Computed values

C1 Si1 (space group P63mc), O interstitial at the C-core 90° basal Shockley partial dislocation, 4H polytype, Burgers vector 1/3⟨1-100⟩, line along ⟨11-20⟩, glide plane (0001), core structure: glide set, with the double-period reconstruction, one defect per 12.3 Å of line by r²SCAN -> nearest-neighbor distance of O in bulk, q = 0 1.41 Å, Löwdin partial charge of O in the bulk for the 0 charge state -0.57 e, V_rel in bulk (charge state 0) 10.0 Å^3
As1 B1 (space group F-43m), oxygen interstitial at the B-core 90-degree Shockley partial, Burgers vector 1/6⟨112⟩, line along ⟨110⟩, glide plane (111), core structure: glide set, with the double-period reconstruction, one defect per 13.5 Å of line by r²SCAN -> nearest-neighbor distance of O at the dislocation core, charge state 0 1.37 Å, Löwdin atomic charge of O at the dislocation core (defect charge state 0) -0.44 e, distance from the dislocation core center to the most stable site, q = 0 1.4 Å, excess Voronoi cell volume in the defect-free core at its preferred segregation site (charge state 0) -0.8 %
Ga1 Sb1 (space group F-43m), oxygen interstitial at the Sb-core 30-degree Shockley partial, Burgers vector 1/6⟨112⟩, line along ⟨110⟩, glide plane (111), core structure: glide set, with its core atoms paired along the line, one defect per 17.3 Å of line by r²SCAN -> nearest-neighbor distance of O in bulk, q = 0 1.81 Å, Löwdin partial charge of O in the bulk for the 0 charge state -0.79 e, V_rel in bulk (charge state 0) 14.4 Å^3